Computed values

- reaction Ru(C2H5)Cp(CO)2* → Ru(cyclo[CCHCHCHCH])(C2H5)(CO)2* + H* on Ru(0001) precovered with 1.9 (Cp) per nm², A = 1.59 nm²: rev-vdW-DF2 C-H bond length in the transition state (breaking bond) 1.48 Å, transition-state imaginary-mode wavenumber with immobile slab atoms, sign dropped 831 cm^-1, transition-state net Bader charge of the adsorbate -1.34 e, ZPE difference between transition state and initial state -0.16 eV
- Mo(321): cyclo[CCCH(O)CHCHCH]* → cyclo[CCCCH(O)CHCH]* + H*: rev-vdW-DF2 C-H bond length in the transition state (breaking bond) 1.55 Å, transition-state imaginary-mode wavenumber with immobile slab atoms, sign dropped 1157 cm^-1, transition-state net Bader charge of the adsorbate -2.60 e, ZPE difference between transition state and initial state -0.19 eV
- splitting of chemisorbed CH3CH2CH2CH3 into adsorbed CH3CH2CH2CH2 and a hydrogen adatom on Si-terminated C54-type TiSi2(111): rev-vdW-DF2 C-H bond length in the transition state (breaking bond) 1.89 Å, transition-state imaginary-mode wavenumber with immobile slab atoms, sign dropped 239 cm^-1, transition-state net Bader charge of the adsorbate -0.69 e, ZPE difference between transition state and initial state -0.14 eV
- dissociation of adsorbed CH2CHC into adsorbed CHCHC and H on Rh(211): rev-vdW-DF2 C-H bond length in the transition state (breaking bond) 1.57 Å, transition-state imaginary-mode wavenumber with immobile slab atoms, sign dropped 807 cm^-1, transition-state net Bader charge of the adsorbate -0.45 e, ZPE difference between transition state and initial state -0.12 eV
- reaction RuCp2* → Ru(cyclo[CCHCHCHCH])(Cp)* + H* on Al-terminated RuAl(100): rev-vdW-DF2 (remark: the barrier may be too low, as DFT didn't follow the whole path) C-H bond length in the transition state (breaking bond) 1.74 Å, transition-state imaginary-mode wavenumber with immobile slab atoms, sign dropped 303 cm^-1, transition-state net Bader charge of the adsorbate -0.29 e, ZPE difference between transition state and initial state -0.16 eV
- *CH3 → *CH2 + *H on Mo3Si(110) (Si-terminated): rev-vdW-DF2 C-H bond length in the transition state (breaking bond) 1.76 Å, transition-state imaginary-mode wavenumber with immobile slab atoms, sign dropped 871 cm^-1, transition-state net Bader charge of the adsorbate -1.00 e, ZPE difference between transition state and initial state -0.13 eV
- the reaction Ni(iPr-dad)2* + O* → Ni(CH3CH(CH3)NCHCHNC(CH3)CH3)(iPr-dad)* + OH* on Ni(111), iPr-dad: 1,4-diisopropyl-1,4-diazabutadiene: rev-vdW-DF2 C-H bond length in the transition state (breaking bond) 1.53 Å, TS H···O distance (bond formation) 1.15 Å, transition-state imaginary-mode wavenumber with immobile slab atoms, sign dropped 1208 cm^-1, transition-state net Bader charge of the adsorbate -1.23 e, ZPE difference between transition state and initial state -0.13 eV
- step in which surface-bound cyclopentadienyl reacts with one O adatom to leave the CCHCHCHCH ring and OH bound to Co(0001): rev-vdW-DF2 C-H bond length in the transition state (breaking bond) 1.54 Å, TS H···O distance (bond formation) 1.16 Å, transition-state imaginary-mode wavenumber with immobile slab atoms, sign dropped 1122 cm^-1, transition-state net Bader charge of the adsorbate -1.30 e, ZPE difference between transition state and initial state -0.15 eV
- dissociation of adsorbed CH3N(CH)CH2 into adsorbed CH3N(CH)CH and H on Ir(111): rev-vdW-DF2 C-H bond length in the transition state (breaking bond) 1.43 Å, transition-state imaginary-mode wavenumber with immobile slab atoms, sign dropped 626 cm^-1, transition-state net Bader charge of the adsorbate -0.01 e, ZPE difference between transition state and initial state -0.12 eV
- dissociation of adsorbed CH3CH(CH3)NC(CH3)O into adsorbed CH3C(CH3)NC(CH3)O and H on Cu(111): rev-vdW-DF2 C-H bond length in the transition state (breaking bond) 2.01 Å, transition-state imaginary-mode wavenumber with immobile slab atoms, sign dropped 608 cm^-1, transition-state net Bader charge of the adsorbate -0.56 e, ZPE difference between transition state and initial state -0.21 eV
- reaction iPr-amd* → CH3CH(CH3)NC(CH2)NCH(CH3)CH3* + H* on Ni/Si-terminated NiSi(111), iPr-amd: N,N'-diisopropylacetamidinate: rev-vdW-DF2 C-H bond length in the transition state (breaking bond) 1.53 Å, transition-state imaginary-mode wavenumber with immobile slab atoms, sign dropped 899 cm^-1, transition-state net Bader charge of the adsorbate -1.47 e, ZPE difference between transition state and initial state -0.16 eV
- elementary step CH2CHCHCH* + * → CHCHCHCH* + H* on tetragonal MoSi2(112) with Si termination: rev-vdW-DF2 (remark: the surface itself rearranges) C-H bond length in the transition state (breaking bond) 1.77 Å, transition-state imaginary-mode wavenumber with immobile slab atoms, sign dropped 459 cm^-1, transition-state net Bader charge of the adsorbate -2.32 e, ZPE difference between transition state and initial state -0.15 eV
- bond-breaking step that turns adsorbed CH3 into adsorbed CH2 plus hydrogen adatom on Al/Sc-terminated Al3Sc(111): rev-vdW-DF2 C-H bond length in the transition state (breaking bond) 1.59 Å, transition-state imaginary-mode wavenumber with immobile slab atoms, sign dropped 1202 cm^-1, transition-state net Bader charge of the adsorbate -1.44 e, ZPE difference between transition state and initial state -0.17 eV
- the reaction CH3CC* → CH2CC* + H* on Al/Ir-terminated IrAl(110): rev-vdW-DF2 C-H bond length in the transition state (breaking bond) 1.64 Å, transition-state imaginary-mode wavenumber with immobile slab atoms, sign dropped 816 cm^-1, transition-state net Bader charge of the adsorbate -0.86 e, ZPE difference between transition state and initial state -0.20 eV
- *C2H2 → *CHC + *H on CoSi2(111) (Si-terminated): rev-vdW-DF2 C-H bond length in the transition state (breaking bond) 1.81 Å, transition-state imaginary-mode wavenumber with immobile slab atoms, sign dropped 918 cm^-1, transition-state net Bader charge of the adsorbate -1.88 e, ZPE difference between transition state and initial state -0.17 eV
- CH2CC* dissociation to CHCC* + H* on Ni-terminated δ-Ni2Si(100) (cell axes ordered b < a < c): rev-vdW-DF2 C-H bond length in the transition state (breaking bond) 1.69 Å, transition-state imaginary-mode wavenumber with immobile slab atoms, sign dropped 698 cm^-1, transition-state net Bader charge of the adsorbate -1.06 e, ZPE difference between transition state and initial state -0.16 eV
- CH3C* -> CH2C* + H* on γ-TiAl(110) with Al termination: rev-vdW-DF2 C-H bond length in the transition state (breaking bond) 1.51 Å, transition-state imaginary-mode wavenumber with immobile slab atoms, sign dropped 1028 cm^-1, transition-state net Bader charge of the adsorbate -2.05 e, ZPE difference between transition state and initial state -0.15 eV
- *CH3O → *HCHO + *H on NbSi2(10-12) (Si-terminated): rev-vdW-DF2 C-H bond length in the transition state (breaking bond) 1.65 Å, transition-state imaginary-mode wavenumber with immobile slab atoms, sign dropped 800 cm^-1, transition-state net Bader charge of the adsorbate -1.13 e, ZPE difference between transition state and initial state -0.18 eV
- *CH3NH2 → *CH2NH2 + *H on TaSi2(10-12) (Si-terminated): rev-vdW-DF2 C-H bond length in the transition state (breaking bond) 1.53 Å, transition-state imaginary-mode wavenumber with immobile slab atoms, sign dropped 1129 cm^-1, transition-state net Bader charge of the adsorbate -0.51 e, ZPE difference between transition state and initial state -0.18 eV
- reaction CH3CHCH(a) → CH3CCH(a) + H(a) on RhSi(011) in the MnP structure with Si termination (axes b < a < c): rev-vdW-DF2 C-H bond length in the transition state (breaking bond) 1.54 Å, transition-state imaginary-mode wavenumber with immobile slab atoms, sign dropped 1044 cm^-1, transition-state net Bader charge of the adsorbate -1.30 e, ZPE difference between transition state and initial state -0.19 eV
- the reaction CHOH* → COH* + H* on Al-terminated Al3Ti(110): rev-vdW-DF2 C-H bond length in the transition state (breaking bond) 1.55 Å, transition-state imaginary-mode wavenumber with immobile slab atoms, sign dropped 749 cm^-1, transition-state net Bader charge of the adsorbate -1.94 e, ZPE difference between transition state and initial state -0.14 eV
- bond-breaking step that turns adsorbed CH3N(CH3)CH2CN(CH)CH3 into adsorbed CH3N(CH2)CH2CN(CH)CH3 plus hydrogen adatom on Al/Co-terminated CoAl(110): rev-vdW-DF2 C-H bond length in the transition state (breaking bond) 1.45 Å, transition-state imaginary-mode wavenumber with immobile slab atoms, sign dropped 851 cm^-1, transition-state net Bader charge of the adsorbate -0.97 e, ZPE difference between transition state and initial state -0.16 eV
- CH(ads) → C(ads) + H(ads) over Si-terminated Mo5Si3 (110): rev-vdW-DF2 C-H bond length in the transition state (breaking bond) 1.70 Å, transition-state imaginary-mode wavenumber with immobile slab atoms, sign dropped 960 cm^-1, transition-state net Bader charge of the adsorbate -1.51 e, ZPE difference between transition state and initial state -0.12 eV
- reaction CH4* → CH3* + H* on Al/Ni-terminated NiAl(110) precovered with 5.3 CH3 per nm², A = 0.94 nm²: rev-vdW-DF2 C-H bond length in the transition state (breaking bond) 1.56 Å, transition-state imaginary-mode wavenumber with immobile slab atoms, sign dropped 1049 cm^-1, transition-state net Bader charge of the adsorbate -0.25 e, ZPE difference between transition state and initial state -0.13 eV
- elementary step CH3CHCH2* + * → CH3CCH2* + H* on tetragonal WSi2(112) with Si termination: rev-vdW-DF2 C-H bond length in the transition state (breaking bond) 1.82 Å, transition-state imaginary-mode wavenumber with immobile slab atoms, sign dropped 598 cm^-1, transition-state net Bader charge of the adsorbate -1.61 e, ZPE difference between transition state and initial state -0.18 eV
- the reaction CH3CC* → CH2CC* + H* on Al/Rh-terminated RhAl(110): rev-vdW-DF2 C-H bond length in the transition state (breaking bond) 1.75 Å, transition-state imaginary-mode wavenumber with immobile slab atoms, sign dropped 570 cm^-1, transition-state net Bader charge of the adsorbate -0.97 e, ZPE difference between transition state and initial state -0.20 eV
- the reaction CH* → C* + H* on Si-terminated IrSi(011) (axes b < a < c): rev-vdW-DF2 (remark: the surface itself rearranges) C-H bond length in the transition state (breaking bond) 1.74 Å, transition-state imaginary-mode wavenumber with immobile slab atoms, sign dropped 824 cm^-1, transition-state net Bader charge of the adsorbate -0.93 e, ZPE difference between transition state and initial state -0.13 eV